Relaxed structures from a DFT study of CCHCHCHC adsorbed on Ru/Si-terminated CsCl-type RuSi(110) precovered with 14.4 Si per nm²

They can include metastable forms and reference structures, such as a clean host or a free molecule. Learned potentials proposed many of the starting structures, and made any amorphous part.

A slab (C5H3Ru32Si46), relaxed in rev-vdW-DF2 with the first 32 atoms held:
86
Lattice="10.1525 0 0 -3.3842 9.5719 0 0 0 25" pbc="T T F"
Ru 0.846 1.196 6
Si 3.384 1.196 6
Ru 5.922 1.196 6
Si 8.46 1.196 6
Si 0 3.59 6
Ru 2.538 3.59 6
Si 5.076 3.59 6
Ru 7.614 3.59 6
Ru -0.846 5.982 6
Si 1.692 5.982 6
Ru 4.23 5.982 6
Si 6.768 5.982 6
Si -1.692 8.375 6
Ru 0.846 8.375 6
Si 3.384 8.375 6
Ru 5.922 8.375 6
Si 0 0 8.072
Ru 2.538 0 8.072
Si 5.076 0 8.072
Ru 7.614 0 8.072
Ru -0.846 2.393 8.072
Si 1.692 2.393 8.072
Ru 4.23 2.393 8.072
Si 6.768 2.393 8.072
Si -1.692 4.786 8.072
Ru 0.846 4.786 8.072
Si 3.384 4.786 8.072
Ru 5.922 4.786 8.072
Ru -2.538 7.179 8.072
Si 0 7.179 8.072
Ru 2.538 7.179 8.072
Si 5.076 7.179 8.072
Ru 0.85 1.203 10.128
Si -0.02 3.543 10.145
Ru 2.579 3.586 10.139
Ru 7.607 3.592 10.125
Ru -0.854 5.975 10.139
Si -1.666 8.412 10.148
Ru 0.844 8.374 10.114
Ru 5.919 8.376 10.128
Si 8.423 1.148 10.165
Si 3.409 1.236 10.168
Ru 5.898 1.215 10.181
Si 5.11 3.622 10.191
Si 1.656 5.949 10.157
Ru 4.249 5.988 10.152
Si 6.801 6.017 10.162
Si 3.355 8.337 10.177
Si 3.39 4.852 12.132
Si -0.004 0.018 12.176
Ru 2.626 0.095 12.182
Si 1.708 2.349 12.206
Ru 9.196 2.268 12.177
Si 6.747 2.426 12.205
Ru 0.787 4.615 12.178
Si -1.643 4.755 12.172
Ru 2.394 7.075 12.206
Si 5.076 7.142 12.222
Si -0.028 7.186 12.167
Ru -2.478 7.329 12.22
Ru 4.148 9.413 12.217
Si 1.684 9.57 12.229
Ru 4.264 2.554 12.337
Ru 6.048 4.879 12.258
Si 0.088 1.435 14.372
Si 8.055 2.281 14.437
Si 3.541 3.974 14.437
Si -0.214 5.309 14.376
Si 7.657 5.998 14.356
Si 3.255 6.377 14.428
Si 6.687 0.372 14.497
Si 1.231 3.494 14.511
Si 1.074 7.285 14.481
Si 4.802 8.183 14.53
Si -2.884 8.441 14.483
Si 4.724 1.706 14.583
Si 6.477 4.038 14.601
Si -0.573 9.086 14.575
C 4.988 3.357 15.536
C 3.415 0.903 15.624
C 3.22 1.31 16.915
C 4.739 3.315 16.982
H 2.508 0.76 17.546
C 3.906 2.404 17.572
H 5.204 4.077 17.617
H 3.734 2.505 18.646

A slab (C5H3Ru32Si46), relaxed in rev-vdW-DF2 with the first 32 atoms held:
86
Lattice="10.1525 0 0 -3.3842 9.5719 0 0 0 25" pbc="T T F"
Ru 0.846 1.196 6
Si 3.384 1.196 6
Ru 5.922 1.196 6
Si 8.46 1.196 6
Si 0 3.59 6
Ru 2.538 3.59 6
Si 5.076 3.59 6
Ru 7.614 3.59 6
Ru -0.846 5.982 6
Si 1.692 5.982 6
Ru 4.23 5.982 6
Si 6.768 5.982 6
Si -1.692 8.375 6
Ru 0.846 8.375 6
Si 3.384 8.375 6
Ru 5.922 8.375 6
Si 0 0 8.072
Ru 2.538 0 8.072
Si 5.076 0 8.072
Ru 7.614 0 8.072
Ru -0.846 2.393 8.072
Si 1.692 2.393 8.072
Ru 4.23 2.393 8.072
Si 6.768 2.393 8.072
Si -1.692 4.786 8.072
Ru 0.846 4.786 8.072
Si 3.384 4.786 8.072
Ru 5.922 4.786 8.072
Ru -2.538 7.179 8.072
Si 0 7.179 8.072
Ru 2.538 7.179 8.072
Si 5.076 7.179 8.072
Si 8.434 1.156 10.145
Si 5.084 3.612 10.133
Ru 7.603 3.598 10.138
Ru -0.847 5.987 10.146
Ru 4.24 5.98 10.145
Si 6.798 6.03 10.111
Si -1.644 8.435 10.118
Ru 0.846 8.384 10.125
Ru 5.919 8.391 10.118
Ru 0.871 1.203 10.165
Si 3.42 1.23 10.176
Ru 5.909 1.202 10.176
Si -0.025 3.538 10.17
Ru 2.555 3.588 10.182
Si 1.652 5.924 10.162
Si 3.353 8.324 10.156
Si 10.108 0.027 12.134
Si 6.779 2.377 12.126
Si -1.673 4.785 12.126
Si 5.051 7.169 12.135
Ru 9.148 2.215 12.228
Si 1.719 2.366 12.226
Ru 0.699 4.579 12.25
Ru 6.066 5.015 12.234
Ru 2.348 7.009 12.192
Si -0.061 7.248 12.173
Ru -2.458 7.392 12.2
Ru 4.134 9.353 12.241
Si 1.734 9.502 12.201
Ru 2.713 0.158 12.277
Si 3.421 4.834 12.251
Ru 4.404 2.651 12.36
Si 6.974 6.154 14.187
Si 5.963 3.728 14.271
Si 4.163 1.091 14.374
Si -0.136 1.394 14.44
Si 1.052 6.927 14.408
Si -2.687 8.685 14.361
Si 6.452 0.242 14.502
Si 7.783 2.145 14.453
Si 1.239 3.266 14.522
Si -0.246 5.027 14.528
Si 3.201 6.038 14.48
Si 4.489 7.956 14.484
Si 3.638 3.439 14.684
Si -0.418 8.769 14.759
C -1.86 5.495 15.333
C 6.188 7.541 15.263
C -1.962 5.73 16.688
C 6.262 7.332 16.712
C 7.161 6.505 17.333
H -1.19 5.332 17.36
H 5.574 7.897 17.352
H 7.147 6.477 18.425

A slab (C5H3Ru32Si46), relaxed in rev-vdW-DF2 with the first 32 atoms held:
86
Lattice="10.1525 0 0 -3.3842 9.5719 0 0 0 25" pbc="T T F"
Ru 0.846 1.196 6
Si 3.384 1.196 6
Ru 5.922 1.196 6
Si 8.46 1.196 6
Si 0 3.59 6
Ru 2.538 3.59 6
Si 5.076 3.59 6
Ru 7.614 3.59 6
Ru -0.846 5.982 6
Si 1.692 5.982 6
Ru 4.23 5.982 6
Si 6.768 5.982 6
Si -1.692 8.375 6
Ru 0.846 8.375 6
Si 3.384 8.375 6
Ru 5.922 8.375 6
Si 0 0 8.072
Ru 2.538 0 8.072
Si 5.076 0 8.072
Ru 7.614 0 8.072
Ru -0.846 2.393 8.072
Si 1.692 2.393 8.072
Ru 4.23 2.393 8.072
Si 6.768 2.393 8.072
Si -1.692 4.786 8.072
Ru 0.846 4.786 8.072
Si 3.384 4.786 8.072
Ru 5.922 4.786 8.072
Ru -2.538 7.179 8.072
Si 0 7.179 8.072
Ru 2.538 7.179 8.072
Si 5.076 7.179 8.072
Ru 0.825 1.207 10.112
Si 3.413 1.222 10.109
Ru 2.554 3.573 10.131
Ru 7.608 3.575 10.129
Ru 0.865 8.337 10.126
Si -1.681 8.4 10.138
Ru 5.903 8.373 10.136
Ru 5.918 1.174 10.164
Si 8.436 1.16 10.171
Si -0.024 3.549 10.155
Si 5.107 3.611 10.178
Ru -0.869 5.978 10.158
Si 1.662 5.958 10.17
Ru 4.219 5.983 10.157
Si 6.784 6.017 10.185
Si 3.363 8.343 10.199
Ru 2.605 0.097 12.086
Si 3.372 4.775 12.119
Si -0.003 0.06 12.161
Ru 9.222 2.303 12.219
Si 1.714 2.385 12.231
Si 6.775 2.387 12.188
Ru 0.787 4.653 12.187
Si -1.689 4.804 12.203
Ru 5.997 4.863 12.216
Si 5.064 7.144 12.225
Si -0.039 7.229 12.202
Ru -2.528 7.354 12.249
Si 1.708 9.57 12.232
Ru 4.286 2.482 12.254
Ru 2.438 7.029 12.28
Ru 4.173 9.417 12.294
Si 4.391 3.63 14.385
Si -0.292 5.391 14.389
Si 0.13 1.693 14.468
Si 8.083 2.542 14.482
Si 1.312 3.736 14.48
Si 2.991 6.242 14.494
Si 7.71 6.33 14.481
Si 0.975 7.352 14.508
Si -2.795 8.776 14.526
Si -0.427 9.23 14.457
Si 6.752 0.623 14.558
Si 4.515 1.335 14.603
Si 6.566 4.362 14.642
Si 4.964 8.526 14.61
C 2.89 4.484 15.223
C 4.361 6.993 15.442
C 3.185 4.478 16.68
C 4.699 6.473 16.665
H 2.768 3.655 17.271
C 4.032 5.353 17.296
H 5.495 6.948 17.256
H 4.255 5.183 18.352
